DFT results

sodium triniobate (NaNb3O8) (Pmmn) was studied in hybrid DFT (HSE06), where its calculated maximum gap around the Fermi energy equals 4.224 eV and its calculated highest occupied to lowest unoccupied eigenvalue gap equals 4.224 eV.
P substituting for S (site 1 of 3) in Ba2TeS4 (P21/m) (1 in 16) was studied in hybrid DFT (HSE06) (remark: doubtful), where its calculated maximum gap around the Fermi energy equals 0.852 eV.
Tin on the antimony site (Sn_Sb) in RhSbSe (P2_13) (1 in every 16 substituted) was studied in DFT (PBEsol), where its calculated maximum gap around the Fermi energy equals 0.620 eV and its calculated highest occupied to lowest unoccupied eigenvalue gap equals 0.000 eV.
Within CAM-B3LYP, a neutral Zr-on-Ca antisite in Ca6ZrSe8 (Fm-3m) (30-atom cell) (remark: doubtful: the moment doesn't fit the electron count, so bands are partly filled on this k-mesh) is found to have a calculated maximum gap around the Fermi energy of 1.643 eV, a calculated highest occupied to lowest unoccupied eigenvalue gap of 0.000 eV, a net magnetic moment of the simulation cell (spin only) of 1 μB and a maximum atom-resolved spin moment of 0.748 μB.
As substituting for O in MgAl2O4 (I41/amd) (1 in 16) was studied in LAK, where its calculated maximum gap around the Fermi energy equals 2.844 eV and its calculated highest occupied to lowest unoccupied eigenvalue gap equals 0.000 eV.
Within hybrid DFT (HSE06), a neutral vacancy on the aluminum sublattice (V_Al) (site 4 of 5) in ScAl5N6 (P3m1) (48-atom supercell) is found to have a calculated maximum gap around the Fermi energy of 1.373 eV, a calculated highest occupied to lowest unoccupied eigenvalue gap of 1.373 eV, a net magnetic moment of the simulation cell (spin only) of 3 μB and a maximum atom-resolved spin moment of 0.639 μB.
Within hybrid DFT (HSE06), rhombohedral perovskite BiAlO3 is found to have a calculated maximum gap around the Fermi energy of 4.092 eV and a calculated highest occupied to lowest unoccupied eigenvalue gap of 4.092 eV.
InGaAl3As5 (Cm) was studied in hybrid DFT (HSE06), where its calculated maximum gap around the Fermi energy equals 1.917 eV and its calculated highest occupied to lowest unoccupied eigenvalue gap equals 1.917 eV.
Mn substituting for Ni in Ba3NiO4 (R-3c) (1 in 4) was studied in r²SCAN+rVV10, where its calculated maximum gap around the Fermi energy equals 0.691 eV and its calculated highest occupied to lowest unoccupied eigenvalue gap equals 0.691 eV.
RbLiO (Pnma) was studied in SCAN+rVV10, where its calculated maximum gap around the Fermi energy equals 2.875 eV and its calculated highest occupied to lowest unoccupied eigenvalue gap equals 2.875 eV.
LaAlB2O6 (R-3) was studied in DFT (PBEsol), where its calculated maximum gap around the Fermi energy equals 4.676 eV and its calculated highest occupied to lowest unoccupied eigenvalue gap equals 4.676 eV.
Within HSE12s, Cs4Al4AsTe7 (P1) (dopants on mutually distant sites) is found to have a calculated maximum gap around the Fermi energy of 1.525 eV, a calculated highest occupied to lowest unoccupied eigenvalue gap of 1.362 eV, a net magnetic moment of the simulation cell (spin only) of 2 μB and a maximum atom-resolved spin moment of 0.419 μB.
Within hybrid DFT (HSE06), a neutral vacancy on the aluminum sublattice (V_Al) (site 2 of 3) in Al3B2N5 (R3m) (40-atom supercell) (remark: doubtful: the moment doesn't fit the electron count, so bands are partly filled on this k-mesh) is found to have a calculated maximum gap around the Fermi energy of 1.332 eV, a calculated highest occupied to lowest unoccupied eigenvalue gap of 0.000 eV, a net magnetic moment of the simulation cell (spin only) of 1.5 μB and a maximum atom-resolved spin moment of 0.632 μB.
Sr3AsSb (Pmmn) was studied in hybrid DFT (HSE06), where its calculated maximum gap around the Fermi energy equals 1.445 eV and its calculated highest occupied to lowest unoccupied eigenvalue gap equals 1.445 eV.
Bi substituting for Te (next to 1 Ag and 2 In) in AgIn4AlTe8 (P-42m) (1 in 16) was studied in MVS, where its calculated maximum gap around the Fermi energy equals 0.408 eV and its calculated highest occupied to lowest unoccupied eigenvalue gap equals 0.408 eV.
When undoped NiMoO4 (C2/m) is measured, the band gap is 2.2 eV. Niobium on the molybdenum site (Nb_Mo) (site 1 of 2) in alpha-nickel(II) molybdate (C2/m) (1 in every 4 substituted) was studied in DD-r²SCANH, where its calculated maximum gap around the Fermi energy equals 2.794 eV, its net magnetic moment of the simulation cell (spin only) equals 7 μB and its maximum atom-resolved spin moment equals 1.717 μB.
In substituting for Ga in Cu2Ga2Se3Te (C2) (1 in 8) was studied in M06, where its calculated maximum gap around the Fermi energy equals 1.791 eV and its calculated highest occupied to lowest unoccupied eigenvalue gap equals 1.791 eV.
Within HSE06+D3(BJ), Sn2GeSSe5 (P3m1) is found to have a calculated maximum gap around the Fermi energy of 0.663 eV and a calculated highest occupied to lowest unoccupied eigenvalue gap of 0.663 eV.
Within HSE12, a neutral vacancy on the selenium sublattice (V_Se) (next to 2 Ge and 1 Pd) in a sheet of PdGeSe4 (36-atom supercell) (remark: doubtful) is found to have a calculated maximum gap around the Fermi energy of 0.848 eV.
Lutetium on the hafnium site (Lu_Hf) in Ba2HfO4 (I4/mmm) (1 in every 5 substituted) was studied in DFT (r2SCAN), where its calculated maximum gap around the Fermi energy equals 3.726 eV and its calculated highest occupied to lowest unoccupied eigenvalue gap equals 0.073 eV.
Within r²SCAN+SOC, Tl2ZnSiTe4 (I-42m) is found to have a calculated maximum gap around the Fermi energy of 0.609 eV and a calculated highest occupied to lowest unoccupied eigenvalue gap of 0.609 eV.
Antimony on the zinc site (Sb_Zn) (site 3 of 3) in Mg2HgZn3S6 (Cm) (1 in every 9 substituted) was studied in BLYP, where its calculated maximum gap around the Fermi energy equals 1.055 eV and its calculated highest occupied to lowest unoccupied eigenvalue gap equals 0.000 eV.
Measurements on undoped MgSe (zinc blende, F-43m) find a band gap of 4.05 eV (300 K). Cobalt on the magnesium site (Co_Mg) in rock-salt magnesium selenide (1 in every 27 substituted) was studied in DD-PBE0 (remark: doubtful), where its calculated maximum gap around the Fermi energy equals 2.468 eV.
Within hybrid DFT (HSE06), Mo substituting for W in WSi2O6 (C2/c) (1 in 4) is found to have a calculated maximum gap around the Fermi energy of 1.986 eV and a calculated highest occupied to lowest unoccupied eigenvalue gap of 1.258 eV.
Within TPSSh, Ba3In2O5Se (P4/mmm) is found to have a calculated maximum gap around the Fermi energy of 1.299 eV and a calculated highest occupied to lowest unoccupied eigenvalue gap of 1.299 eV.
Experimentally, undoped BaTa2O6 (orthorhombic) has a band gap of 4.1 eV. A neutral vacancy on the tantalum sublattice (V_Ta) in barium metatantalate (BaTa2O6) (P4/mmm) (36-atom supercell) was studied in optB88-vdW, where its calculated maximum gap around the Fermi energy equals 2.287 eV and its calculated highest occupied to lowest unoccupied eigenvalue gap equals 0.000 eV.
A neutral Al-on-As antisite (site 3 of 5) in Ga5Al2As5Sb2 (P1) (28-atom cell) was studied in hybrid DFT (HSE06), where its calculated maximum gap around the Fermi energy equals 0.685 eV and its calculated highest occupied to lowest unoccupied eigenvalue gap equals 0.000 eV.
Sc2Zn3O6 (R3m) was studied in hybrid DFT (HSE06), where its calculated maximum gap around the Fermi energy equals 3.765 eV and its calculated highest occupied to lowest unoccupied eigenvalue gap equals 3.765 eV.
Sr2Zr3O8 (C2/m) was studied in hybrid DFT (HSE06), where its calculated maximum gap around the Fermi energy equals 5.453 eV and its calculated highest occupied to lowest unoccupied eigenvalue gap equals 5.453 eV.
A neutral vacancy on the gallium sublattice (V_Ga) (site 1 of 2) in InCu3Ga4O8 (Pmm2) (32-atom supercell) was studied in EV93, where its calculated maximum gap around the Fermi energy equals 0.934 eV and its calculated highest occupied to lowest unoccupied eigenvalue gap equals 0.000 eV.
Measurements on SiC (P63mc) find a band gap of 2.86 eV (8H, indirect, exciton gap). Within WC, 8H-carborundum is found to have a calculated maximum gap around the Fermi energy of 1.696 eV and a calculated highest occupied to lowest unoccupied eigenvalue gap of 1.696 eV.
AuTlS2 (P4/mbm) was studied in LC-ωPBE, where its calculated maximum gap around the Fermi energy equals 4.852 eV and its calculated highest occupied to lowest unoccupied eigenvalue gap equals 4.852 eV.